At the r2SCAN+SOC level, the (010) face of imiterite HgAg2S2 (d_slab = 3.9 Å) shows an ionization potential (IP) of 5.42 eV.
At the DFT-r2SCAN level, the (100) face of AlGaAsSb (Pmm2) (d_slab = 14.6 Å) shows an ionization potential (IP) of 4.90 eV.
At the DFT (LDA) level, the (10-10) face of Pb3MgS4 (R-3m) (d_slab = 5.8 Å) shows an ionization potential (IP) of 4.86 eV.
At the DFT-HSE06 level, the (010) face of In2S3 (Fddd) (d_slab = 8.0 Å) (remark: doubtful: this method may have relaxed the cell to another structure than the given one) shows an ionization potential (IP) of 6.70 eV.
According to r2SCAN+D3(BJ)-ATM, a sheet of Sn2GeS2Se4 (C2/m) (1 layer) has an ionization potential (IP) of 6.21 eV.
According to optPBE-vdW, the (100) face of InBa2O3F (P4/nmm) (d_slab = 6.2 Å) has an ionization potential (IP) of 4.34 eV.
At the HSEsol level, the (001) face of Pb6MgS7 (C2/m) (d_slab = 9.1 Å) shows an ionization potential (IP) of 5.01 eV.
According to DFT-r2SCAN, a neutral bismuth-site vacancy (VBi) (next to 3 I, 2 S and 1 Te) in a sheet of Bi2STeI2 (calculated in a cell of 36 atoms) (remark: doubtful) has an ionization potential (IP) of 5.89 eV.
At the DFT-HSE06 level, the (11-20) face of RhNaSe2 (R-3m) (d_slab = 9.4 Å) shows an ionization potential (IP) of 4.73 eV.
According to HLE17, the (110) face of YBaNO (Pca2_1) (d_slab = 10.9 Å) has an ionization potential (IP) of 2.86 eV.
According to DFT (LDA), a 2D sheet of PbGeI4 (C2/m) (2-layer stack) has an ionization potential (IP) of 6.35 eV.
According to rVV10, a 2D sheet of SnPdSe4 (C2/m) (4-layer stack) has an ionization potential (IP) of 5.46 eV.
According to rVV10, a sheet of InSb3S6 (Cmc21) (1 layer) has an ionization potential (IP) of 6.02 eV.
At the DFT-HSE06 level, the (010) face of HgMgS2 (Pmc2_1) (d_slab = 7.0 Å) shows an ionization potential (IP) of 6.83 eV.
According to DFT-r2SCAN, the (110) face of CrCs4Te4 (I-42m) (d_slab = 5.3 Å) has an ionization potential (IP) of 3.58 eV.
At the MGGAC level, a 2D sheet of PbI2 (P3m1) (2-layer stack) shows an ionization potential (IP) of 6.80 eV.
At the optB88-vdW level, the (100) face of Rb5H3Cl2 (C2/m) (d_slab = 18.7 Å) shows an ionization potential (IP) of 2.63 eV.
At the DFT-HSE06 level, a neutral tellurium-site vacancy (VTe) (site 6 of 6) in a sheet of Ga2InTe3 (calculated in a cell of 36 atoms) shows an ionization potential (IP) of 5.47 eV.
According to DFT-HSE06, the (100) surface of NaAgN2O4 (Fdd2) (9.6 Å film) has an ionization potential (IP) of 6.57 eV.
At the DFT-HSE06 level, the (010) face of Ca5SrO6 (C2/m) (d_slab = 10.3 Å) shows an ionization potential (IP) of 4.50 eV.
At the DFT (LDA) level, a sheet of In8Te2Se3S3 (Cm) (1 layer) (remark: doubtful) shows an ionization potential (IP) of 5.50 eV.
According to DFT (LDA), a 2D sheet of Sn3ZrS7Se (Pm) (1-layer) has an ionization potential (IP) of 6.30 eV.
At the DFT-HSE06 level, the (100) face of AcHO2 (P2_1/m) (d_slab = 17.3 Å) shows an ionization potential (IP) of 5.29 eV.
At the HSEsol level, a sheet of Sb6S3Se2Te4 (Cm) (2 layers) (remark: doubtful) shows an ionization potential (IP) of 5.15 eV.
At the r2SCAN+D4 level, the (11-20) face of MgS2 (R-3m) (d_slab = 7.9 Å) shows an ionization potential (IP) of 5.41 eV.
According to DFT-r2SCAN, the (110) face of Ga2GeS (I-42d) (d_slab = 15.8 Å) has an ionization potential (IP) of 5.14 eV.
According to LAK, the (010) face of LaSbP2 (Cm) (d_slab = 11.9 Å) has an ionization potential (IP) of 4.53 eV.
At the DFT-r2SCAN level, a thin film exposing the (110) face of MgSbSe2Br (slab thickness of about 11 Å, indexed in the ordered cell, Br atoms nearest the surface replaced with I) shows an ionization potential (IP) of 6.03 eV.
According to AM05, the (001) surface of KAuS3 (C2/c) (13.8 Å film) has an ionization potential (IP) of 4.63 eV.
According to PBEsol+SOC, the (100) face of zircon VGdO4 (d_slab = 3.6 Å) has an ionization potential (IP) of 7.00 eV.
According to DFT-r2SCAN, the (010) face of La4N2SSe2 (C2/m) (d_slab = 8.0 Å) has an ionization potential (IP) of 3.60 eV.
According to HSEsol, the (11-20) face of Zn3MgSSe3 (P3m1) (d_slab = 6.0 Å) has an ionization potential (IP) of 6.67 eV.